{"formula": "zinc-blende SiC", "case": "Ca_C, charge state +3, 1 unpaired electron, off-center Ca, free-carrier scattering neglected, defect concentration 1×10²⁰ cm⁻³", "xc": "r²SCAN + T-matrix and Boltzmann transport", "remark": "this method missed its lab check on dopants that give free carriers; the defect's scattering is probably a little low; leaves out scattering by the defect's spin or reorientation; may not be converged in the phonon mesh", "κ_lat at 300 K with the defect modeled as a pure force-constant perturbation [W/m-K]": 193}
{"formula": "beta1-PdZn", "case": "cell and coordinates from the r²SCAN meta-GGA", "xc": "PBEsol + Boltzmann transport with a constant relaxation time", "remark": "the same calculation in r2SCAN missed its lab check on Hall coefficients for a constant mean free path; the mean Hall coefficient's sign depends on the scattering that is assumed; so anisotropic that a polycrystal's value can lie far from the mean", "weak-field ordinary Hall coefficient at 295 K with the magnetic field along the a axis [×10⁻¹⁰ m³/C]": -0.166, "ordinary Hall coefficient R0 in the low-field limit (T = 295 K, H ∥ c, negative for electrons) [×10⁻¹⁰ m³/C]": 1.24, "directionally averaged low-field Hall coefficient R0 at T = 295 K [×10⁻¹⁰ m³/C]": 0.303}
{"formula": "zinc blende Ga0.75Sc0.25N doped with 8.33% Gd on the cation sites", "case": "stress-free, Ga32Sc12Gd4N48 SQS supercell, one configuration", "xc": "HSE06 on r²SCAN+rVV10 geometries", "remark": "not checked against measurements", "total energy difference with respect to the wurtzite phase [meV per formula unit]": 71.8}
{"formula": "the reaction BHF2* → BHF* + F* on Mo(111)", "xc": "r²SCAN+rVV10//rev-vdW-DF2", "remark": "the same calculation in rev-vdW-DF2 missed its lab check", "forward barrier Ea,fwd, referenced to the adsorbed reactant [eV]": 0.25, "transition-state energy relative to the gas-phase reactant [eV]": -1.20}